Computed values

| Crystal | Symmetry | Method | Debye temperature derived from elastic moduli [K] |
|---|---|---|---|
| LuVIn intermetallic | Fmm2 | MACE-MPA-0 (machine-learned potential) | 210.8 |